Simulation summary

Calculations on MgZnS2 (space group P-4m2) with HSE06 yield a calculated least direct gap of 3.86 eV.
With r2SCAN, we obtain for trigonal Ti$_{2}$C (space group R$\bar{3}$m, #166) (spin-unpolarized) a density of 4.52 g/cm³, a cohesive energy of 6.39 eV/atom and a states at Fermi level of 0.671 per eV per atom.
With G₀W₀@r2SCAN, we obtain for HoClF$_{2}$ (space group P4$_{2}$/mnm, #136) (remark: 4f levels left out) a calculated band gap by G0W0 of 9.25 eV.
Calculations on Ta$_{2}$Ni$_{7}$(11$\bar{1}$) (space group C2/m, #12) (spin-unpolarized) with r2SCAN yield a surface energy of 2.7 J/m2.
With r2SCAN+rVV10, we obtain for Pb$_{2}$SeI$_{2}$ (space group R$\bar{3}$m, #166) a density of 6.80 g/cm³, an energy above competing phases of 8 meV/atom and a cohesive energy of 3.06 eV/atom.
Calculations on the (101) surface of SrMgSn (space group Pnma) with RPBE yield an adsorption energy of N by RPBE of -0.22 eV.
Calculations on CdZn$_{4}$S$_{5}$ (space group I$\bar{4}$, #82) with r2SCAN yield a magnetic moment of 0.0 μB/atom.
With RPA, on RPBE's structures, we obtain for PtSbTe(100) (space group P2$_{1}$3, #198) (sites: 1) an adsorption energy of O in the RPA of 1.49 eV, an adsorption energy of CO in the RPA of -0.32 eV and an adsorption energy of O less that of CO in the RPA of 1.81 eV.